Calculated properties

## SiO2(101) (α-cristobalite, 4.9 single silanols/nm²), band of the O-H stretch of weakly hydrogen-bonded OH bonded to Si (the lower in wavenumber of 2 such; 3 modes per cell) at the reacting site before the step O-H* + Si(nPr)(OMe)3 → O-Si(nPr)(OMe)2* + MeOH, in-plane cell area of 1.6 nm²
r²SCAN+rVV10 results
average bond length for the stretching mode: 0.968 Å
Cartesian force constant of the bonded pair projected onto the bond axis: 47.1 eV/Å²
H···O hydrogen-bond length: 2.30 Å